Simulation summary

We ran r2SCAN on SrCaHg6 [P-6m2] and found that its net spin moment is 0.00 μ_B/atom.
We ran r2SCAN on Sc3Zr3OsBi2 [P-62m] and found that its theoretical density is 8.06 g/cc, its decomposition energy ΔEd (compound minus competing phases) is 52 meV atom⁻¹, its cohesive energy of the solid is 5.16 eV atom⁻¹ and its DOS at the Fermi level is 1.12 per eV per atom.
When Ca₂LaH₇ [#156] is calculated with r2SCAN, the theoretical density is 3.00 g/cc and the cohesive energy of the solid is 3.10 eV atom⁻¹.
When VMoB₃ [#63] is calculated with r2SCAN, the V/N is 8.8 Å3/atom.
We ran PBEsol on InPb₃ [#221] and found that its ωln including spin–orbit interaction is 4.3 meV, its intrinsic London penetration depth including spin-orbit interaction is 47 nm, its intrinsic coherence length ξ0 (SOC included) is 42 nm, its superconducting gap variation over the Fermi surface with SOC is 14 % and its electron–phonon coupling constant times mean square phonon energy, including spin–orbit coupling is 59 meV².
We ran Boltzmann equation in PET-MAD, on a structure that the potential relaxed and DFT didn't on CdSnO₃ [#62] (temperature: 300) and found that its relative weight of the Wigner coherence term in κ_lat at room temperature (BTE with an ML interatomic potential) is 14 %, its MLIP-BTE ratio of four-phonon to total scattering for heat-conducting modes at room temperature is 15 % and its Λ50 at room temperature (phonon BTE, MLIP) is 17.3 nm.
We ran DD-r²SCANH with spin-orbit coupling on Hg₃As₄O₁₂ [#162] and found that its DD-r²SCANH Eg(min. direct) − Eg(fundamental) is 0.59 eV.
We ran HSE06 on GeSiAs₂ [#194] and found that its calculated minimum vertical gap between the valence and conduction bands is 1.34 eV.
When IrBeSi [#129] is calculated with r2SCAN, the net spin moment is 0.00 μ_B/atom.
We ran r²SCAN+D4 on Li₃ICl₆ [#2] (remark: without LO-TO splitting) and found that its highest optical phonon frequency at Γ is 388 cm-1.
When MoZn9 [P-3m1] is calculated with r²SCAN, at 300 K with vibrations, the r2SCAN volume at room temperature including vibrational effects is 14.50 Å3/atom.
When LaCu₆O [#63] is calculated with r²SCAN+rVV10, the net spin moment is 0.00 μ_B/atom.